With transition-state theory on r2SCAN+rVV10, we obtain for the reaction O-H* + Y(MeCp)3 → O-Y(MeCp)2* + MeCpH (Y(MeCp)3 = tris(methylcyclopentadienyl)yttrium) on amorphous SiO2 surface bearing 4.1 OH groups per nm² (1.45 nm² supercell, gas pressure 10 Pa) (remark: not checked against measurements; one patch of a glass that a learned potential made; the slab has a lower form) a Arrhenius activation energy of desorption of the gaseous product (250 °C) of 0.82 eV, a log10 of the prefactor of desorption of the gaseous product in s⁻¹ (250 °C) of 17.6 and a log10 of the rate constant of desorption of the gaseous product in s⁻¹ (250 °C) of 9.8.
With transition-state theory on r2SCAN+rVV10, we obtain for the reaction [C4H9S]* + Y(MeCp)3 → MeCp* + [C4H9S]Y(MeCp)2 (Y(MeCp)3 = tris(methylcyclopentadienyl)yttrium) at a full inhibitor layer of butanethiol (bound by BuSH + OH* → C4H9S* + H2O; 3.3 per nm²) on amorphous HfO2 surface bearing 6.7 OH groups per nm² (1.19 nm² supercell, gas pressure 10 Pa) (remark: not checked against measurements; in the adsorbed product the ligand only bridges to the surface; one patch of a glass that a learned potential made; with estimated vibrations) a Arrhenius activation energy of desorption of the gaseous product (250 °C) of 1.51 eV, a log10 of the prefactor of desorption of the gaseous product in s⁻¹ (250 °C) of 21.3 and a log10 of the rate constant of desorption of the gaseous product in s⁻¹ (250 °C) of 6.8.
Calculations on the reaction NH2* + HexSH → C6H13S* + NH3 (HexSH = hexanethiol) on NH2/NH-terminated amorphous Si3N4 (4.3 NH2/nm², 4.3 NH/nm²) (1.16 nm² supercell, gas pressure 10 Pa) with transition-state theory on ωB97M-V//r2SCAN+rVV10 (remark: not checked against measurements; its edge-sharing tetrahedra may be unusually reactive; one patch of a glass that a learned potential made; the slab has a lower form) yield a Arrhenius activation energy of desorption of the gaseous product (250 °C) of 0.43 eV and a log10 of the rate constant of desorption of the gaseous product in s⁻¹ (250 °C) of 10.7.